{"compound": "SrLaCuTe3", "space_group": "Cmcm", "system": "Mg substituting for Cu, 1 in 6", "method": "WC", "remark": "doubtful: it includes the strain energy of another functional's geometry", "energy of substitution [eV]": -0.72}
{"compound": "MgRhPdZn", "space_group": "F-43m", "system": "(110) surface, 4.3 Å film", "method": "r2SCAN", "average nearest-neighbor distance [Å]": 2.570, "slab thickness between the outermost nuclei [Å]": 2.724, "closest atom–atom distance [Å]": 2.526}
{"compound": "tetragonal VZn2Ga", "space_group": "P4/mmm", "system": "neutral Zn on the Ga site, 32-atom cell, from the pure elements", "method": "HSE06", "remark": "doubtful: it includes the strain energy of another functional's geometry", "ΔEf [eV]": 0.34}
{"compound": "Hf2Co3Ge", "space_group": "P63/mmc", "system": "(10-10) surface, 8.6 Å film", "method": "optPBE-vdW", "density of electronic states g(E) within roughly 0.2 eV on either side of the Fermi level [states/eV per atom]": 1.008}
{"compound": "trigonal Ta2N (11-20) surface", "space_group": "P-31m", "system": "7.9 Å film", "method": "r2SCAN+SOC", "density of electronic states g(E) within roughly 0.2 eV on either side of the Fermi level [states/eV per atom]": 0.531}
{"compound": "monoclinic GaAl4BP6", "space_group": "Cm", "method": "HSE06", "cell parameter a [Å]": 19.61, "length of lattice vector b [Å]": 3.729, "lattice parameter c [Å]": 6.177, "theoretical density [g/cm^3]": 2.753, "average nearest-neighbor distance [Å]": 2.233, "lattice parameter β (conventional cell) [°]": 90.08}
{"compound": "monoclinic Bi2InSe4I", "space_group": "C2/m", "system": "neutral I self-interstitial, 24-atom cell, from the pure elements", "method": "r2SCAN", "ΔEf [eV]": 1.80}
{"compound": "orthorhombic SrYCuSeTe2", "space_group": "Cmcm", "system": "Bi-for-Te substitution, 1 in 12", "method": "r2SCAN+D3(BJ)", "calculated width of the largest electronic gap close to EF [eV]": 0.549, "calculated E_gap (HOMO-LUMO) [eV]": 0.000}
{"compound": "orthorhombic Ga6AlP7", "space_group": "Imm2", "method": "r2SCAN", "cell parameter a [Å]": 3.858, "length of lattice vector b [Å]": 27.00, "lattice parameter c [Å]": 5.455}
{"compound": "orthorhombic Pb2CdS3 (001) surface", "space_group": "Cmcm", "system": "5.8 Å film", "method": "HSE06", "CBM depth below vacuum [eV]": 2.81}
{"compound": "tetragonal AlP (001) surface", "space_group": "P42/mnm", "system": "3.9 Å film", "method": "WC", "remark": "doubtful: it includes the strain energy of another functional's geometry", "surface energy per unit area [J m-2]": 0.83}
{"compound": "orthorhombic Nb3SiC", "space_group": "Cmcm", "method": "r2SCAN", "density of electronic states g(E) within roughly 0.4 eV on either side of the Fermi level [states/eV per atom]": 0.418}
{"compound": "hexagonal Ca5Ir3O12", "space_group": "P-62m", "system": "Cd-for-Ca substitution (6-fold site), 1 in 10", "method": "PBEsol", "density of electronic states g(E) within roughly 0.4 eV on either side of the Fermi level [states/eV per atom]": 0.576}
{"compound": "hexagonal CsNiBr3 (11-20) surface", "space_group": "P63/mmc", "system": "11.1 Å film", "method": "r2SCAN", "CBM depth below vacuum [eV]": 4.49}
{"compound": "trigonal CaCoTeO6", "space_group": "P312", "system": "neutral Li at an interstitial site, 27-atom cell", "method": "r2SCAN+rVV10", "remark": "doubtful: the run may have ended in a false, metastable or unconverged electronic or spin state", "density of electronic states g(E) within roughly 0.4 eV on either side of the Fermi level [states/eV per atom]": 0.370, "spin polarization near the Fermi level [%]": -81.53, "maximum local spin moment [μB]": 0.565}
{"compound": "TaVSi", "space_group": "Pnma", "method": "PBEsol", "mean atomic volume [Å³ per atom]": 14.3}